Simulation summary

bare Cu(110) slab, recoil ejection of Cu from the surface, kick 25° from the outward normal at a random open azimuth to the Cu atom, which has 7 Cu-Cu bonds to the surface and is outermost, 0.72 nm² cell at 0 K, one trajectory after a recoil of 6.516 eV by r2SCAN molecular dynamics => maximum restoring force on the Cu atom 1.82 eV/Å, Cu height change z − z$_{0}$ at the peak restoring force 1.55 Å, polar emission angle as the Cu comes clear of the surface 67 degrees, lateral translational energy of Cu upon detachment from the surface 1.77 eV, lattice kinetic energy as the departing Cu atom clears the slab 0.14 eV, Δr$_{max}$ of the slab atoms as the ejected Cu comes clear 0.31 Å